DFT results

When Sc4SbTe3 (C2/m) is calculated with HSE06, the DOS near EF (about ±0.4 eV) is 0.525 states/eV per atom.
When NdIrP (I41md) is calculated with PBEsol+SOC, the net spin moment is 1.04 μB per atom.
We ran vdW-DF-cx on Bi substituting for Se (site 1 of 2) in SnGe4Se2Te3 (R3m) (1 in 8) (remark: doubtful: it includes the strain energy of another functional's geometry) and found that its energy of substitution is 1.13 eV.
We ran r²SCAN on Fe substituting for Mo in β-Mn-type Al2Mo3C (site fraction 1/12) and found that its lattice parameter a is 6.835 Å, its avg. dopant–NN distance (2 neighbors) is 2.057 Å and its change in average atomic volume is -0.993 %.
When AlPt2Cr (P4/mmm) is calculated with PBEsol, the lattice parameter a is 3.961 Å and the c is 3.627 Å.
When SnRa2 (Fm-3m) is calculated with PET-MAD-S 1.6 (machine-learned potential), the wavenumber of the lowest-lying optical phonon at the Brillouin zone centre (negative if imaginary) is 57.81 1/cm.
When the (11-20) surface of NiCo2Ge2 (P-6m2) (5.8 Å film) is calculated with r²SCAN+rVV10 (remark: not the ground state), the net spin moment is 0.58 μB per atom.
We ran RS-DDH on Au2LiNaBr4 (P2/m) and found that its calculated energy band gap is 4.81 eV.
When a (10-10) slab of NiCo5Fe6 (P-3m1) (film thickness 10.3 Å) is calculated with EAM (force field), the E_surf is 1.98 J m-2.
We ran HSE06 on the (010) surface of CaTi2WO8 (C2/m) (9.6 Å film) and found that its mean nearest-neighbour (NN) spacing is 1.836 Å, its vertical distance between the film's topmost and bottommost nuclei is 8.856 Å and its minimum interatomic distance is 1.748 Å.
When a (010) slab of AlIn4N5 (Cm) (film thickness 3.4 Å) is calculated with r²SCAN (remark: doubtful: the cells may differ in a second way, such as a distortion that only some of them made, so their differences needn't come from the stated change), the electron affinity χ is 3.91 eV.
We ran SevenNet-0 (machine-learned potential) on Bi substituting for Ir in NbIr3 (Pm-3m) (1 in 24) and found that its energy of substitution is 2.74 eV.